Calculated properties

Within r2SCAN+rVV10 with HSE06 band edges, the cubic AuZn(100)/tetragonal Sr₂TiO₄(001) contact (remark: this method failed a lab check: a barrier's change between two metals on one substrate) is found to have a ΦBn of 0.27 eV and a ΦBp of 3.26 eV.
Within r2SCAN with HSE06 band edges, Li on ZnO(0001) (remark: this method failed its lab check) is found to have a ΦBn of -1.33 eV and a ΦBp of 3.83 eV.
Within r2SCAN+rVV10 with HSE06 band edges, the B2 HoRh(110)/tetragonal Si₃Ge(112) [diamond structure (110)] contact (remark: this method failed a lab check: a barrier's change between two metals on one substrate; 4f levels left out) is found to have a ΦBn of 0.43 eV and a ΦBp of 0.40 eV.
Within r2SCAN+rVV10 with HSE06 band edges, Ag(111) on a SiO₂(110) (rutile structure) substrate is found to have a ΦBn of 2.65 eV. As measured, Ag on SiO2 (amorphous) has a Schottky barrier for electrons of 4.2 eV (film, relative to Al barrier set at 3.2 eV, MOS flat-band voltage).
CoSi on diamond(001) was studied in r2SCAN with HSE06 band edges (remark: this method failed its lab check), where its ΦBn equals 4.63 eV and its ΦBp equals 0.66 eV.
the V₃B₂/3C-SiC(100) interface was studied in r2SCAN with HSE06 band edges (remark: this method failed its lab check), where its ΦBn equals 0.15 eV and its ΦBp equals 2.07 eV.
Within r2SCAN+rVV10 with HSE06 band edges, P63/mmc V2AlC(0001) on Cmcm Ta3N5(110) (remark: this method failed a lab check: a barrier's change between two metals on one substrate) is found to have a ΦBn of 0.33 eV and a ΦBp of 1.91 eV.
Within r2SCAN+rVV10 with HSE06 band edges, the 1T'-MoTe₂(001)/orthorhombic KO(111) contact (remark: this method failed a lab check: a barrier's change between two metals on one substrate) is found to have a ΦBn of 3.31 eV and a ΦBp of 0.93 eV.